Simulation summary

* tetragonal Co2NiAl3 (space group P4/mmm, tetragonal): PET-OMat-S (machine-learned potential) formation energy -0.61 eV per atom